{"formula": "CdSc2Se4", "sg": "Fd-3m", "xc": "HSE", "ΔE_f [eV atom⁻¹]": -1.6}
{"formula": "Ca2Fe2O5", "sg": "Ima2", "xc": "HSE", "ΔE_f [eV atom⁻¹]": -2.4, "experiment": "Ca2Fe2O5 (Pnma): formation enthalpy -2130.1 kJ/mol (298 K)"}
{"formula": "Ge2Se", "sg": "Cmcm", "xc": "r2SCAN+D4", "ΔE_f [eV atom⁻¹]": -0.1}
{"formula": "Pt2Ca2Sb", "sg": "Immm", "xc": "r²SCAN", "ΔE_f [eV atom⁻¹]": -1.1}